Computed values

Crystal & Symmetry & Case & experiment & Method & Remark & Result \\
\hline
Ga3AlAs2Sb2 & Pmm2 & neutral Ga vacancy (site 2 of 3), 32-atom cell, from the pure elements & - & PBE+D3(BJ) & doubtful: it includes the strain energy of another functional's geometry & formation energy 2.46 eV \\
Li2PNO2 & Cmc21 & neutral N vacancy, 48-atom cell, from the pure elements & - & PBE+D3 & doubtful: it includes the strain energy of another functional's geometry & formation energy 4.12 eV \\
lithium tantalum niobium oxide Li$_2$TaNbO$_6$ & R-3 & - & - & PBE & doubtful: it includes the strain energy of another functional's geometry & formation energy -2.65 eV/atom \\
titanium niobium nitride Ti$_2$NbN$_3$ & I4/mmm & (001)-oriented surface, d$_{slab}$ = 19.2 Å & - & LDA & doubtful: it includes the strain energy of another functional's geometry & surface energy 1.95 J/m2 \\
tantalum niobium nitride Ta$_2$NbN$_3$ & R32 & neutral vacancy on the Ta sublattice, relative to the pure elements, supercell of 24 atoms & - & PBEsol & doubtful: it includes the strain energy of another functional's geometry & formation energy 3.95 eV \\
V-Mo-Co-Ni compound VMoCo$_2$Ni$_2$ & C2 & - & - & PET-OMat-S (machine-learned potential) & - & volume 11.8 Å³/atom \\
tin copper oxide SnCuO$_2$ & - & Ga substituting for Sn in a sheet, doped with 11.1% gallium & - & PBE & - & height between the outermost atoms 1.734 Å; mean distance from the doped site to its 4 nearest neighbours 1.907 Å; change in area per atom 1.093 % \\
AlBPN & I212121 & - & - & PBEsol & - & mean electronic relative permittivity 11.21; long-wavelength refractive index (mean over directions) 3.348 \\
Ga$_2$Al$_3$P$_3$As$_2$ (100) surface & Imm2 & d$_{slab}$ = 4.0 Å & - & PBE & - & calculated band gap 2.04 eV \\
magnesium rhodium nickel carbide MgRhNi$_2$C & P4/mmm & - & - & PET-OMat-S (machine-learned potential) & - & volume 11.8 Å³/atom \\
ZrSn$_2$Se$_5$S & - & 2D sheet & - & PBE & - & hole mass (harmonic mean over directions) 0.320 m_e \\
GeSi$_3$C$_3$Sn (11-20) surface & P3m1 & d$_{slab}$ = 5.0 Å & - & LDA & - & mean distance to the nearest neighbour 1.911 Å; distance between the film's outermost nuclei 4.754 Å; shortest distance between two atoms 1.690 Å \\
Sn$_4$S$_4$Te$_3$Se & P3m1 & 2D sheet, 2L & - & PBEsol+D3 & - & cleavage energy 0.52 J/m2 \\
strontium magnesium tungsten oxide Sr$_2$MgWO$_6$ & I4/m & (100)-oriented surface, d$_{slab}$ = 5.6 Å & bulk Sr2MgWO6 (I4/m): optical gap 3.6 eV (onset of absorption, approximate) & PBEsol & - & calculated band gap 2.73 eV \\
Si & P-3m1 & neutral vacancy, relative to the pure elements, supercell of 36 atoms & Si (Fd-3m): vacancy formation energy 3.6 eV (error 0.5 eV) & PBE & - & formation energy 3.26 eV \\
Li-Mg-Pb compound Li$_2$MgPb & P6$_3$/mmc & (0001)-oriented surface, d$_{slab}$ = 4.3 Å & - & HSEsol & - & calculated smallest direct gap 0.731 eV \\
Fe-Co-Pd-Ni compound Fe$_2$CoPdNi$_4$ & Pmmm & - & - & PBEsol & - & lattice constant a 3.526 Å; lattice constant b 3.605 Å; lattice constant c 7.052 Å \\
aluminum antimonide AlSb & - & (110)-oriented surface, d$_{slab}$ = 4.4 Å & electron affinity 3.65 eV (single crystal, (110) face, photoelectric threshold minus gap) & LDA & - & electron affinity 3.91 eV \\
NiPS3 & C2/m & neutral P vacancy, 30-atom cell & - & LDA & doubtful: the moment doesn't fit the electron count, so bands are partly filled on this k-mesh & net spin moment of the cell 2.743 μB; largest spin moment on one atom 0.564 μB \\
Au & - & thin film exposing the (110) face, thickness ~13 Å, Pt replacing the outermost Au atoms & - & r²SCAN & - & density of states within about 0.2 eV of the Fermi level 0.534 states/eV per atom \\
InScN2 & Cm & (010) surface, 7.1 Å film & - & r²SCAN+D3(BJ)-ATM & - & electron affinity 2.98 eV \\
L12 TiPt3 & Pm-3m & - & a = 3.89 Å (L1_2) & PBEsol & - & lattice constant a 3.898 Å \\
MoSeTe & P-6m2 & Al substituting for Mo (next to 6 Se), 1 in 8 & - & rev-vdW-DF2 & - & lattice constant a 3.474 Å; lattice constant c 13.13 Å; mean distance from the doped site to its 6 nearest neighbours 2.586 Å; change in volume per atom 0.233 % \\
MnCr2S4 & I41/amd & neutral Cr-on-Mn antisite, 28-atom cell, from the pure elements & - & SCAN & doubtful: it includes the strain energy of another functional's geometry & formation energy 0.67 eV \\
TiBr$_3$Cl & C2 & - & - & r²SCAN & - & hole mass (harmonic mean over directions) 1.089 m_e \\
2H-CdI$_2$ & P-3m1 & 2D sheet, 2L & - & HSE06@PBE & - & ionization energy 6.83 eV \\
NaCl & - & (001) film, about 14 Å thick, with Li for the outermost Na & - & r²SCAN & - & ionization energy 7.51 eV \\
In & - & thin film exposing the (001) face, thickness ~9 Å, Ga replacing the outermost In atoms & - & PBEsol & - & mean distance to the nearest neighbour 2.975 Å; height between the outermost atoms 5.408 Å; distance from a replaced site to the nearest atom of the rest of the film 2.975 Å \\
GeCrTe$_3$ & R-3 & 2D sheet, 2L & - & HSEsol & - & largest spin moment on one atom 3.405 μB \\
Mg2Cd2SnSiO8 & Imm2 & - & - & PBE & doubtful: it includes the strain energy of another functional's geometry & formation energy -1.92 eV/atom \\
niobium tungsten molybdenum sulfide NbW$_2$MoS$_8$ & P3m1 & neutral Mo antisite on the W site (site 1 of 2), relative to the pure elements, supercell of 36 atoms & - & PBE & doubtful: it includes the strain energy of another functional's geometry & formation energy -0.15 eV \\
Ni-Cu compound Ni$_2$Cu$_3$ & Immm & (001)-oriented surface, d$_{slab}$ = 6.2 Å & - & vdW-DF-C09 & doubtful & density of states within about 0.2 eV of the Fermi level 1.030 states/eV per atom \\